Simulation summary

r2SCAN predicts that Ge3Si2 (space group I-4m2, No. 119) has a length of lattice vector a of 3.939 angstrom and a unit cell dimension c of 27.85 angstrom. r2SCAN gives Ga3In4Sr (space group P4/mmm, No. 123) a length of lattice vector a of 4.953 angstrom and a unit cell dimension c of 8.169 angstrom. r2SCAN gives a P substitutional on As (P_As) (4-fold site) in As3Ca2Rh4Ti (space group P-4m2, No. 115) (on 1 of 9 sublattice sites) a length of lattice vector a of 4.041 angstrom, a unit cell dimension c of 10.74 angstrom, a mean dopant-site bond length (CN = 4) of 2.431 angstrom and a relative change in mean atomic volume of -0.733 %. r2SCAN gives Mn substituting for Ti in B11 TiAg (space group P4/nmm) (1 in 16) a length of lattice vector a of 2.881 angstrom, a unit cell dimension c of 8.233 angstrom, a mean dopant-site bond length (CN = 12) of 2.855 angstrom and a relative change in mean atomic volume of -0.319 %. r2SCAN+D3(BJ) gives a N substitutional on S (N_S) (site 2 of 4) in NbS8TaW2 (space group P-6m2, No. 187) (on 1 of 24 sublattice sites) a length of lattice vector a of 3.235 angstrom, a unit cell dimension c of 24.58 angstrom, a mean dopant-site bond length (CN = 3) of 2.015 angstrom and a relative change in mean atomic volume of -0.503 %. r2SCAN gives a Mg substitutional on Al (Mg_Al) in Al2Ru (space group I4/mmm, No. 139) (on 1 of 18 sublattice sites) a length of lattice vector a of 3.124 angstrom, a unit cell dimension c of 8.507 angstrom, a mean dopant-site bond length (CN = 14) of 2.821 angstrom and a relative change in mean atomic volume of 0.938 %. PBEsol gives an O substitutional on F (O_F) (2-fold site) in Ag5CaF8 (space group I-4, No. 82) (on 1 of 16 sublattice sites) a length of lattice vector a of 6.896 angstrom, a unit cell dimension c of 8.355 angstrom, an average nearest-neighbor distance at the doped site of 2.061 angstrom and a relative change in mean atomic volume of -0.095 %. r2SCAN gives CsLiMgS2 (space group I-4m2) a length of lattice vector a of 4.192 angstrom and a unit cell dimension c of 14.17 angstrom. PBEsol gives Co6Si5Ti (space group P2/m, No. 10) a length of lattice vector a of 5.372 angstrom, a unit-cell parameter b of 2.700 angstrom and a unit cell dimension c of 9.293 angstrom. PBEsol gives a 2D form of Te4VZr a length of lattice vector a of 3.713 angstrom, a unit-cell parameter b of 6.396 angstrom and a separation of the outermost nuclei along the surface normal of 3.668 angstrom. r2SCAN predicts that AlAs2In5Sb4 (space group P1, No. 1) has a length of lattice vector a of 4.479 angstrom, a unit-cell parameter b of 8.981 angstrom and a unit cell dimension c of 10.05 angstrom. r2SCAN predicts that Tl substituting for Hg in Cs2K2HgSb2 (space group R-3m) (1 in 4) has a length of lattice vector a of 6.193 angstrom, a unit cell dimension c of 32.14 angstrom, a mean dopant-site bond length (CN = 2) of 2.712 angstrom and a relative change in mean atomic volume of 0.666 %. r2SCAN gives AlC2HfTa2 (space group P63/mmc, No. 194) a length of lattice vector a of 3.146 angstrom and a unit cell dimension c of 19.19 angstrom. r2SCAN gives La3NiSn (space group P63/mmc, No. 194) a length of lattice vector a of 7.560 angstrom, a unit cell dimension c of 5.777 angstrom, a D_calc of 6.901 g cm⁻³, a mean distance to the closest neighbouring atom of 2.933 angstrom and a shortest interatomic distance of 2.791 angstrom. r2SCAN predicts that a Sr substitutional on Rb (Sr_Rb) in Cu2I3Rb (space group Pnma, No. 62) (on 1 of 8 sublattice sites) has a length of lattice vector a of 14.27 angstrom, a unit-cell parameter b of 5.170 angstrom, a unit cell dimension c of 11.14 angstrom, a mean dopant-site bond length (CN = 10) of 3.766 angstrom and a relative change in mean atomic volume of -0.975 %. r2SCAN gives C2HfN2Ti3 (space group P4mm, No. 99) a length of lattice vector a of 3.102 angstrom and a unit cell dimension c of 8.695 angstrom.